Calculated properties

| Compound | Space group | System | Functional | Remark | Result |
|---|---|---|---|---|---|
| gas-phase dissociative electron attachment e⁻ + SiH3(NHtBu) → SiH3 + NHtBu⁻ | - | - | B2GP-PLYP-D3(BJ)//ωB97X-D3(BJ) | not checked against measurements | thermochemical threshold at 0 K 3.36 eV |
| zinc-blende ZnSe | F-43m | interstitial Fe | r2SCAN | - | iron Bader net charge at a total defect charge of +2 0.91 e; iron Bader net charge at a total defect charge of +1 0.64 e; iron Bader net charge at a total defect charge of 0 0.34 e |
| aqueous ligand substitution [Ta(C₂O₄)(OH)₃(H₂O)] + C₂H₂O₄ → [TaO(C₂HO₄)(C₂O₄)(H₂O)₂] + H₂O | - | ligand, in any protonation state: oxalate | DLPNO-CCSD(T)/CBS//B3LYP-D4 plus ωB97M-V/SMD solvation with no outer waters | not checked against measurements, and ωB97M-V/SMD's mean absolute error on binding constants is 8.1 log units | log K at 25 °C 1.1 |
| Cl atom loss from gaseous HfCl(NH₂)₃ to form Hf(NH₂)₃ | - | - | B2GP-PLYP-D3(BJ)//ωB97X-D3(BJ) | not checked against measurements | bond strength (BDE, 0 K) 5.54 eV |